First-principles data

| Formula | Space group | Theory | Result |
|---|---|---|---|
| TaCr2LaBa2O8 | #123 | r²SCAN+U shifted to the HSE06 gap | zero-frequency electronic refractive index 2.23; optical dielectric constant 4.98; 589 nm refractive index 2.34; zero-frequency electronic birefringence Δn(0) 0.141; double refraction for 589 nm light 0.225; E_onset (direct absorption, α = 1/μm) 3.09 eV |
| SrC2O2N2 | #161 | r²SCAN | effective mass of electrons in the (001) plane 12 m0; electron m* (∥ c) 1.4 m0 |
| AuPtSr3 | #65 | r²SCAN | orbital-resolved DOS at E_F for Sr 4d (eV⁻¹ per Sr atom) 0.35; orbital-resolved DOS at E_F for Pt 5d (eV⁻¹ per Pt atom) 0.045; orbital-resolved DOS at E_F for Au 5d (eV⁻¹ per Au atom) 0.021 |
| GaLiCs2F6 | #164 | r²SCAN | mean atoms-in-molecules (AIM) basin volume for Cs 34.2 Å^3; mean atoms-in-molecules (AIM) basin volume for Li 2.9 Å^3; mean atoms-in-molecules (AIM) basin volume for Ga 6.4 Å^3; mean atoms-in-molecules (AIM) basin volume for F 15.3 Å^3 |
| Al2ZnLa2 | #12 | r²SCAN | elastic modulus c46 -1.1 GPa |
| PdFe2V | #123 | r²SCAN | closest Fe–Pd contact distance 2.64 Å; closest V–Fe contact distance 2.64 Å |
| Mg2Pd4AuSb | R-3m | r²SCAN | cell volume per atom 16.4 Å^3/atom |
| TlAsOF4 | #14 | r²SCAN | mean atoms-in-molecules (AIM) basin volume for Tl 29.5 Å^3; mean atoms-in-molecules (AIM) basin volume for As 5.4 Å^3; mean atoms-in-molecules (AIM) basin volume for O 14.2 Å^3; mean atoms-in-molecules (AIM) basin volume for F 14.9 Å^3 |